Computed values

| formula | space group | functional | result |
|---|---|---|---|
| Ti3NbAl2 | P-3m1 | r²SCAN | density 4.85 g/cm^3; decomposition energy (negative if stable) 1 meV/atom; E_coh 4.97 eV/atom; total DOS at the Fermi energy 0.98 per eV per atom |
| Cu3LaO12Ti4 | Im-3 | r2SCAN+U | density 5.67 g/cm^3; decomposition energy (negative if stable) 28 meV/atom; total DOS at the Fermi energy 0.30 per eV per atom |
| GaGe2Si15Te2 | Cmc21 | r2SCAN+D4 | density 3.31 g/cm^3; decomposition energy (negative if stable) 31 meV/atom |
| Al3Mn2Si | C2 | r²SCAN | density 4.55 g/cm^3; decomposition energy (negative if stable) 79 meV/atom; E_coh 3.86 eV/atom; total DOS at the Fermi energy 0.28 per eV per atom |
| C27HfV26 | Fm-3m | PBEsol | density 6.35 g/cm^3; decomposition energy (negative if stable) 86 meV/atom; total DOS at the Fermi energy 0.55 per eV per atom |
| Cu3AsSe3S | Cm | r²SCAN | density 5.41 g/cm^3; decomposition energy (negative if stable) 13 meV/atom; E_coh 3.35 eV/atom; total DOS at the Fermi energy 0.20 per eV per atom |
| CsCo4Ge3 | P4/mmm | r2SCAN+rVV10 | density 6.49 g/cm^3; decomposition energy (negative if stable) 280 meV/atom; E_coh 3.99 eV/atom; total DOS at the Fermi energy 0.52 per eV per atom |
| LaMgGe | P4/nmm | r²SCAN | density 5.26 g/cm^3; E_coh 3.89 eV/atom; total DOS at the Fermi energy 0.301 per eV per atom |
| CaLa2Pt3As3 | R-3c | r²SCAN | density 9.36 g/cm^3; decomposition energy (negative if stable) -7 meV/atom; E_coh 5.33 eV/atom; total DOS at the Fermi energy 0.20 per eV per atom |
| CaIr2O4 | Fd-3m | r²SCAN | density 8.97 g/cm^3; decomposition energy (negative if stable) 196 meV/atom; E_coh 5.32 eV/atom |
| Al2CrGaO12SiV | P-1 | r²SCAN | density 3.57 g/cm^3; decomposition energy (negative if stable) 52 meV/atom; E_coh 5.70 eV/atom |
| La31O32S16Se8Sn | Cm | r²SCAN | density 5.60 g/cm^3; decomposition energy (negative if stable) 17 meV/atom; E_coh 6.30 eV/atom |